Calculated properties

Si(100)-2×1 saturated with coadsorbed NH2 and H (one pair per dimer, all NH2 on one side of the row), reaction N-H* + ZrCp(NMe2)3 → N-Zr(C5H5)(NMe2)2* + HNMe2 (first ligand exchange), 1.18 nm² cell; r2SCAN+rVV10; zero-point correction to the activation barrier (from the adsorbed state): -0.07 eV; zero-point correction to the transition-state energy (relative to the separated reactants): -0.05 eV; zero-point correction to the adsorption energy before reaction: 0.01 eV; zero-point correction to the reaction energy (from the separated reactants to the separated products): 0.02 eV
gaseous CoCl(OH), name: chloro(hydroxo)cobalt; G0W0@ωB97X-D3(BJ)//ωB97X-D3(BJ) (remark: not checked against measurements); binding energy of occupied level 7 (counted from the highest, with levels of like energy grouped): 12.2 eV; binding energy of occupied level 8 (counted from the highest, with levels of like energy grouped): 12.2 eV; binding energy of occupied level 9 (counted from the highest, with levels of like energy grouped): 12.3 eV; binding energy of occupied level 10 (counted from the highest, with levels of like energy grouped): 12.3 eV; binding energy of occupied level 11 (counted from the highest, with levels of like energy grouped): 13.3 eV; binding energy of occupied level 12 (counted from the highest, with levels of like energy grouped): 13.8 eV
α-cristobalite SiO2(101) with 4.9 single silanols per nm², C atom (in C5H5Ni; bonded to H, 2 C and Ni; one of 5 alike) of the adsorbed product of the step O-H* + NiCp2 → O-Ni(C5H5)* + CpH, coverage 0.61 per nm²; PBEsol ΔSCF on r2SCAN+rVV10 geometries (remark: not checked against measurements; the product may have lower forms); core-level C 1s binding-energy shift (relative to C bonded to 4 H in gaseous CH4): -0.10 eV
In-Zn-O in the amorphous phase (In:Zn at. ratio 1:5), O atom (neighbours Zn at 1.95 Å (which has 4 O), Zn at 2.04 Å (5 O), Zn at 2.05 Å (4 O), Zn at 2.11 Å (4 O); 1.92 Å from the defect) at an O vacancy (charge +2; the missing O was bonded to 4 Zn; nearest metals Zn at 1.9 Å, Zn at 2.0 Å, Zn at 2.1 Å, Zn at 2.5 Å and Zn at 2.9 Å); r2SCAN with a full core hole (remark: such values missed their lab check; a learned potential made the glass); shift of the onset of the O K-edge absorption (relative to the same atom without the defect): 0.20 eV; shift of the centroid of the O K-edge absorption (relative to the same atom without the defect): -0.22 eV
2H-MoSe2 in P6_3/mmc, Mo-site vanadium; HSE06 (remark: this method missed its lab check); highest stable charge: 0.00 e; lowest stable charge: -1 e
zinc-blende Si0.5Ge0.5 in F-43m, Au(Si) center, an ordered alloy, charge 0, spin 1/2, about Cs symmetry, nucleus: Ge with 3 Si at 2.35 to 2.39 Å and 1 Au at 2.43 Å, 4.06 Å from the atom with the most spin; PBEsol on HSE06 geometries (remark: not the lowest state that a search found; the ground state is unsure; sensitive to the k-mesh; rough, as it's sensitive to the k-mesh; the isotropic part lacks core polarization); isotropic ⁷³Ge hyperfine coupling a: 1.11 MHz; axial ⁷³Ge hyperfine coupling b (A∥ = a + 2b): -0.36 MHz
interstitial H near the interface of amorphous HfO2 on monolayer MoS2, 0.4 Å into the monolayer MoS2 from interface 2, bonded to 1 O at charge +1, bonded to 1 Hf at charge -1; TASK (remark: one site in one model; the same calculation in HSE06 missed its lab check); effective correlation energy U (charge 0): -2.41 eV
bare Pt(111), surface Pt atom (bonded to 9 Pt, and to C of the adsorbate; 0.2 Å above the adsorbate-free surface's top heavy atom; one of 2 alike) beside reacted InMe3 (split into CH3In (on Pt) and 2 × CH3 (on Pt)), coverage 0.94 per nm²; RPBE ΔSCF on r2SCAN+rVV10 geometries (remark: its lab check passed, but had no case like this; other products may be lower); core-level Pt 4f7/2 binding energy (from the Fermi level, calibrated to one measured line): 71.45 eV; core-level Pt 4f7/2 binding-energy shift (relative to the substrate's own line): 0.39 eV
single Au adatom at an A step (with a square microfacet) of Ag(111); PBEsol (remark: the same calculation in r2SCAN+rVV10 missed its lab check on barriers); hopping barrier on the upper terrace: 0.089 eV; hopping barrier along the step's foot: 0.390 eV; barrier for descending the step by a hop, from its upper edge: 0.443 eV; Ehrlich-Schwoebel barrier by a hop (descent saddle less terrace saddle): 0.313 eV; barrier for descending the step by exchange, from its upper edge: 0.270 eV; Ehrlich-Schwoebel barrier by exchange (descent saddle less terrace saddle): 0.141 eV
monoclinic ZrO2, C(O)–C(O), charge -1, spin 1/2, on the O site with 4 Zr at a mean 2.21 Å and the O site with 3 Zr at a mean 2.09 Å, about C1 symmetry, nucleus: Zr with 5 O at 2.04 to 2.51 Å and 2 C at 2.14 to 2.18 Å, 2.18 Å from the atom with the most spin; DD-PBE0 on HSE06 geometries (remark: not checked against measurements; this charge is never the stable one); quadrupole coupling eQVzz/h of ⁹¹Zr: -60.6 MHz
clean Co(0001), surface Co atom (bonded to 9 Co, and to Cl and Sn of the adsorbate; 0.1 Å above the adsorbate-free surface's top heavy atom) beside reacted SnCl4 (split into Sn (on Co) and 4 × Cl (on Co)), coverage 1.19 per nm²; PBEsol ΔSCF on r2SCAN+rVV10 geometries (remark: its lab check passed, but had no case like this; other products may be lower; about the mean of a spin-split line); core-level Co 2p3/2 binding-energy shift (relative to the substrate's own line): -0.22 eV
clean Cu2O(111) surface, C atom (bonded to H and 2 O) of intact adsorbed HCOOH, coverage 0.81 per nm²; HSE06 ΔSCF on r2SCAN+rVV10 geometries (remark: not checked against measurements; another termination may be more stable; the surface is metastable, as it has a lower form; partly dissociated, with a bond stretched by over 18%; includes a rearrangement of the slab; less sure, as electrons probably drifted into a level that the hole pulls down); core-level C 1s binding-energy shift (relative to C bonded to H and 2 O in gaseous HCOOH): -2.22 eV